Computed values

| Formula | Method | Remark | Result |
|---|---|---|---|
| Ta(110) [Im-3m]/LaSe(100) [Fm-3m] | r²SCAN+rVV10 | - | work of separation 1.97 J/m²; shortest distance across 2.72 Å; contact potential 2.64 eV |
| Cu2HgSiSe4(110) [Pmn21]/Zr2N2S(0001) [P63/mmc] | r²SCAN+rVV10 | - | work of separation 0.438 J/m²; shortest distance across 1.95 Å; interface dipole 0.159 eV |
| Ag(100) [Fm-3m]/LaVO4(010) [P21/c] stack, lattice match 3 | r²SCAN+rVV10 with HSE06 band edges | this method failed a lab check: a barrier's change between two metals on one substrate | electron barrier 0.788 eV; hole barrier 4.33 eV |
| C2/c Lu2SiO5(10-1) on F-43m InP(110) | r²SCAN+rVV10 with HSE06 band edges | - | valence offset (film less substrate) -2.42 eV; conduction offset (film less substrate) 2.72 eV |
| GaSb/Hg0.1875Cd0.625Mg0.1875S0.3125Se0.6875 on GaSb(110) | HSE06+SOC | - | hole barrier from the first layer into the second 1.50 eV; theoretical first layer's gap 0.593 eV; theoretical second layer's gap 1.43 eV |
| Co(10-10) [P63/mmc]/Fe(110) [Im-3m] | r²SCAN+rVV10 | - | work of separation 5.05 J/m²; shortest distance across 2.29 Å; contact potential -0.173 eV |
| PbTiO3/BaxSr1−xTiO3 (x = 0.5) heterojunction (substrate: KTaO3(001)) | a dielectric-dependent hybrid+SOC | this method failed a lab check: barrier for electrons | electron barrier from the first layer into the second 0.0200 eV |
| InAs(001)–Sr interface | DFT (r2SCAN) | - | interface energy -3.70 J/m² |